Calculated properties

formula & space group & method & result \\
\hline
RhV$_{2}$S$_{4}$ & No. 12 & r²SCAN+rVV10 & largest site-resolved magnetic moment 1.52 μB; magnetization 0.00 T; magnitude of the spin polarization at the Fermi level 0.00 %; ferromagnetic stabilization energy relative to the lowest competing magnetic order -117 meV per magnetic atom \\
Hf$_{6}$Ni$_{7}$Al$_{16}$ & No. 225 & r2SCAN meta-GGA & average volume per atom 14.7 Å^3/atom \\
Pd$_{12}$Au$_{6}$Sn & No. 148 & r2SCAN meta-GGA & computed band gap 0.00 eV \\
MnIr$_{8}$ & No. 139 & r2SCAN meta-GGA & average volume per atom 14.1 Å^3/atom \\